Task: estimate the r2SCAN meta-GGA result for the (011) surface of Zr3Ni (space group Cmcm) (no spin).
Answer: work function φ 3.68 eV